Formula, Symmetry, Theory, Result
K4 N8 Np1 Pa3, R-3m, r²SCAN, average atomic basin volume of potassium from Bader analysis 20.0 Å3; average atomic basin volume of protactinium from Bader analysis 17.6 Å3; average atomic basin volume of neptunium from Bader analysis 17.1 Å3; average atomic basin volume of nitrogen from Bader analysis 16.7 Å3
CsCoScCl6, C2, HSE06, "calculated smallest direct band-gap energy Eg,dir 4.60 eV"
Ag1 Au2 La3, P4/mmm, r²SCAN, "optical dielectric constant (real part, 633 nm) -3.4; optical dielectric constant (imaginary part, 633 nm) 17"
Ce1 Cu2 Li2 S4, C2/m, r²SCAN, energy offset between the first and second valence bands 0.22 eV
Co1 Mn1 Mo1, Imma, r²SCAN, Mo 4d partial density of states at the Fermi level per eV per Mo atom 0.68; Mn 3d partial density of states at the Fermi level per eV per Mn atom 0.29; Co 3d partial density of states at the Fermi level per eV per Co atom 0.63
Ga1 Na1 P2 Se6, P-31c, HSE06, "calculated smallest direct band-gap energy Eg,dir 2.02 eV; calculated band gap with SOC 1.95 eV"
LaRhGeN, P4/nmm, r²SCAN, "ħω_p (intraband, unscreened) 3.66 eV; lowest plasmon energy 12.99 eV; solar absorptance of an opaque sample 63 %; visible light transmittance of a 10 nm film 48 %; spectral width of the hyperbolic regime 0.00 eV; mean interband ε″ (800–2500 nm) 6.5"
LaBiSe3, Pnma, r2SCAN+rVV10, energy offset between the first and second valence bands 0.00 eV